Calculated properties

| compound | symmetry | case | functional | remark | result |
|---|---|---|---|---|---|
| one excess Ca atom in hydrogenated a-Si with 10% H | - | net charge +2, mean of per-cell minimum-energy sites | r²SCAN | a learned potential made the glass | net spin moment 0.0 μB |
| gaseous Co(C2H5)Cl2I | - | - | PW6B95-D3(BJ)//ωB97X-D3(BJ) | spin-contaminated; a ground state's spin is unsure | energy of the quartet relative to the doublet -12.0 kJ/mol |
| Al₃Ir | #194 | V_Al–Oᵢ complex, Al(2b) vacancy | r2SCAN + defect scattering theory | not checked against measurements; the lattice has imaginary phonons in one or more functionals; may not be converged with the cell's size; less reliable, as a host atom has left its site; may depend on the cell's size | residual resistivity in the dilute limit (averaged over directions) 40.9 μΩ cm per at.%; residual resistivity in the dilute limit (along a) 36.9 μΩ cm per at.%; residual resistivity in the dilute limit (along c) 48.8 μΩ cm per at.% |
| Al(EtCp)Cl2 adsorbed on Al-terminated NiAl(100) | - | - | rev-vdW-DF2 | an adsorbate's ring lies on the surface, and has nearly left its metal | zero-point energy change on adsorption -0.08 eV; net Bader charge on the adsorbate -2.74 e; work function change on adsorption (one adsorbate per 1.49 nm²) -0.02 eV; highest harmonic wavenumber of the adsorbate 3072 cm-1 |
| Si–N bond cleavage in the silicon nitride cluster model Si(NHSiH₃)₂(NH₂)-NH₂ by two HF molecules in aqueous solution | - | 3 additional explicit water molecules, 1 M preassociated etchant, associative pathway | PBE0-D3(BJ)/SMD//B3LYP-D4 | this method missed its lab check; the change with temperature is unreliable; ωB97M-V's Si-N barriers are far below those from measured etch rates | log10 of the Eyring rate per bond in s⁻¹ (80 °C, 1 mol/L of preassociated etchant) 7.5 |
| acetic acid adsorbed on Si(111), with one OH on each top Si atom | - | undissociated, 0.87 molecules/nm² | RPBE-D3//r2SCAN+rVV10 | not checked against measurements; an idealized termination | adsorption energy (negative if bound) -0.63 eV |
| hydroxylated α-Al₂O₃(0001) (15.3 bridging OH/nm²) | - | ordered monolayer of the aminosilane C10H16F9NSi (O-H* + R-SiMe2(NMe2) → O-SiMe2R* + HNMe2, R = 1H,1H,2H,2H-perfluorohexyl), 2.04 molecules/nm², 2 per cell | rev-vdW-DF2 | not checked against measurements | reaction energy per molecule (from the uncoated surface and the gas, negative if favourable) -0.72 eV; reaction energy per area (from the uncoated surface and the gas, negative if favourable) -1.5 eV/nm² |
| (0001̄) face of 4H-SiC with one fluorine atom bonded to every surface carbon atom | - | etch step (*Si)3CF + HF(g) → (*Si)2CHF + *SiF (HF breaking the C-Si back bond), 0.98 nm² surface cell | HSE06-D3(BJ)//r2SCAN+rVV10 | on the hexagonally stacked one of this polytype's two terraces | calculated gap of the thin slab with its surface states (before the step) 2.85 eV; highest occupied level of the slab (before the step, relative to vacuum) -8.43 eV; lowest unoccupied level of the slab (before the step, relative to vacuum) -5.58 eV |
| amorphous oxide of In and Ga in the atomic ratio 3:1 | - | O atom (neighbours In at 2.10 Å (which has 5 O), In at 2.13 Å (4 O), In at 2.19 Å (6 O), In at 2.27 Å (7 O); 2.68 Å from the defect) at an O vacancy holding one H (charge +1; as H on metal; the missing O was bonded to 4 In; nearest metals In at 1.9 Å, In at 2.3 Å, In at 2.6 Å, In at 2.8 Å and In at 3.3 Å) | r²SCAN | not checked against measurements; a learned potential made the glass; without the cell's charged background, about 0.2 eV higher per unit of positive charge; with the core hole its sign may differ | initial-state O 1s binding-energy shift (relative to its element's mean in the defect-free film) 0.71 eV; initial-state O 1s binding-energy shift (relative to the same atom without the defect) 0.35 eV |
| zincblende BAs | - | Si_B–Si_B complex, lowest-energy configuration for each charge state | HSE06 | the pair may not be bound; not checked against measurements | lowest principal value of the elastic dipole (positive if it expands the crystal) (charge +1, Fermi level at the valence band top) 20.2 eV; middle principal value of the elastic dipole (positive if it expands the crystal) (charge +1, Fermi level at the valence band top) 26.2 eV; highest principal value of the elastic dipole (positive if it expands the crystal) (charge +1, Fermi level at the valence band top) 26.6 eV |
| cubic InP | #216 | point defect Tc_In, μ_tot(q = +1) = 1 μB, μ_tot(q = 0) = 0 μB | DD-r2SCAN + one-dimensional multiphonon theory with HSE06 coupling | other routes probably dominate; depends on where the coupling is taken; such values missed their lab check badly, and real capture can be far faster | direct multiphonon capture cross-section at 300 K (hole capture at charge 0) 6.3e-22 cm² |
| amorphous In-Ga-Zn-O (In:Ga:Zn = 1:3:6) | - | Zn atom (bonded to 4 O; 3.87 Å from the defect) at an O vacancy (charge +2; the missing O was bonded to 1 Ga and 3 Zn; nearest metals Zn at 2.3 Å, Zn at 2.5 Å, Zn at 2.6 Å, Ga at 2.8 Å and Zn at 3.2 Å) | HSE06 on r2SCAN geometries | such values missed their lab check; a learned potential made the glass; includes a lasting rearrangement of the glass | quadrupole coupling C_Q of ⁶⁷Zn -19.4 MHz |
| RhAl | Pm-3m | Pd migration by the vacancy mechanism, on Rh's site, paired with a vacancy of Rh | r²SCAN | - | Bader charge of Pd (at the transition state) -1.79 e; magnetic moment of Pd (at the transition state) 0 μB; relaxation volume (at the transition state) 4.3 Å³; shortest Pd-Al distance (at the transition state) 2.58 Å; shortest Pd-Rh distance (at the transition state) 2.95 Å |
| Mo3Si | Pm-3n | In migration by the vacancy mechanism, on Mo's site, paired with a vacancy of Mo | RPBE on r2SCAN geometries | not checked against measurements; an upper bound; activation energies built on it missed their lab check | migration barrier (in all three dimensions) 3.26 eV; top of the highest hop in which the guest moves (above the lowest guest-vacancy pair) 2.97 eV |
| Pt(111)/w-Al₀.₆₇Sc₀.₃₃N(0001)/Pt(111) capacitor in short circuit | - | 8 cation planes thick, ordered alloy with zigzag chains of the rarer cation, fcc Pt strained to fit the film, abrupt single-domain model, with Al in place of the metal of the electrode's first plane at its top interface, polarized away from the top interface, planes counted from the interface that the polarization points away from | r2SCAN+rVV10 | not checked against measurements; an electrode reconstructed | out-of-plane polar cation-anion offset in cation plane 7 0.51 Å; out-of-plane polar cation-anion offset in cation plane 8 0.56 Å |
| reaction Sc(Me-amd)3* → Sc(CH3NC(CH3)NCH2)(Me-amd)2* + H* on Al/Sc-terminated Al3Sc(111) precovered with 10.3 Sc per nm² | - | 2.03 nm² cell, Me-amd: N,N'-dimethylacetamidinate | harmonic transition-state theory on optB88-vdW//rev-vdW-DF2 | the same calculation in rev-vdW-DF2 missed its lab check on clean surfaces' barriers; the barrier may be too high, as the path starts above the reactants' lowest state; the surface itself rearranges; may be too fast, as any rise to the separated fragments isn't counted | log10 of the reaction probability per collision from the gas (300 °C) 0.0 |
| aqueous conversion of [Co(C7H6N2)(OH)(H2O)3]⁺ (trigonal bipyramidal, quartet, ligand bound by 1 ring N, protonated at ring N) to [Co(C7H6N2)(OH)(H2O)2]⁺ (tetrahedral, quartet, ligand bound by 1 ring N, protonated at ring N) | - | balanced by liquid water; ligand, in any protonation state: benzimidazole | r2SCAN-D4/SMD//B3LYP-D4 with no outer waters | not checked against measurements | standard Gibbs energy change at 25 °C 5.3 kJ/mol |
| HfSiO₄ in non-crystalline form | - | reaction Si-O + NH3 → Si-NH2 + H-O of one molecule with one Si-O bond, at the bond giving the lowest saddle point located | r2SCAN on r2SCAN+rVV10 geometries | barely checked against measurements; a learned potential made the glass; probably about 0.2 eV too low, to judge by coupled cluster on molecules; the search is unsure in glasses with a metal; the attacked bond doesn't fully break; includes the molecule's move from another atom, where it may react more easily | activation barrier (from the molecule's lowest state beside the bond) 1.68 eV |
| surface reaction ScCl₃* + H* → ScCl₂* + HCl* on ScSi(010) (setting c < a < b) with a mixed Sc/Si surface termination | - | - | optB88-vdW//rev-vdW-DF2 | the same calculation in rev-vdW-DF2 missed its lab check; freeing the products takes more than this barrier; the path's real top is probably higher; only an estimate, as no saddle converged; a reactant or product has no intact minimum | activation barrier from the separately adsorbed reactants 3.21 eV |
| bare WC(0001), ending in W | - | ordered monolayer of the amine C4H11N (R-NH2 → RNH2*, R = butyl), 4.55 molecules/nm², 1 per cell | rev-vdW-DF2 | this kind of calculation missed its lab check; such changes were mostly too negative | change in work function on coating -2.76 eV |
| wurtzite AlN | P63mc | Hf on Al's site next to a vacancy of Al, charge -1, spin 1/2, about C1 symmetry, nucleus: Al with 4 N at 1.87 to 1.90 Å, 1.87 Å from the atom with the most spin | HSE06 | the isotropic part lacks core polarization | isotropic ²⁷Al hyperfine coupling a -29.4 MHz; axial ²⁷Al hyperfine coupling b (A∥ = a + 2b) 1.09 MHz |
| amorphous oxide of In and Ga in the atomic ratio 1:5 | - | O atom (bonded to 3 Ga at 1.88 to 1.94 Å), sample 7, generated by quenching, no defect introduced | r²SCAN | such values missed their lab check; a learned potential made the glass | quadrupole coupling C_Q of ¹⁷O 4.85 MHz; field-gradient asymmetry η 0.20 |
| single Mo adatom on a coherently strained Ti bilayer on a substrate of Ta(110) | - | - | PBEsol | the added element's arrangement is assumed | distance to the nearest Ti atom (at its lowest site) 2.33 Å; height above the clean surface's outermost atom (at its lowest site) 1.25 Å; magnitude of its Hirshfeld spin moment (at its lowest site) 0.00 μB |
| epitaxial Al₀.₂₅Ga₀.₇₅N constrained to the in-plane lattice of its GaN(0001) substrate | - | N atom (bonded to 4 Ga at 1.93 to 1.97 Å; 3.2 Å from the defect's centre; 3.6 Å into the GaN from the interface at the N face (000-1) of GaN) at an N vacancy (charge +1; 3.6 Å into the GaN from the interface at the N face (000-1) of GaN) in a stack | HSE06 | one small model of the interface; the alloy is an ordered stand-in | intrinsic-atomic-orbital (IAO) charge of N (ground state) -0.84 e |